Crystal, System, Theory, net number of unpaired electrons at 2.4 Å, net number of unpaired electrons at 2.6 Å, net number of unpaired electrons at 2.8 Å
single gas-phase pair of neutral Mo and Cd atoms, "lowest electronic state found, unrestricted calculation", scalar-relativistic r2SCAN, 6, 6, 6